Formula	System	Method	Remark	Interlayer relaxation between cation layers 1 and 2 relative to the bulk (numbered from the surface, averaged over both faces) [%]	Interlayer relaxation between cation layers 2 and 3 relative to the bulk (numbered from the surface, averaged over both faces) [%]	Interlayer relaxation between cation layers 3 and 4 relative to the bulk (numbered from the surface, averaged over both faces) [%]	Interlayer relaxation between cation layers 4 and 5 relative to the bulk (numbered from the surface, averaged over both faces) [%]
a free-standing (110) film of 8 cation layers cut from monoclinic (P21/c) HfO2	with 3 H2O taken up on each face per 38 Å² cell	r2SCAN+rVV10	not checked against measurements	3.3	-1.9	2.0	-0.9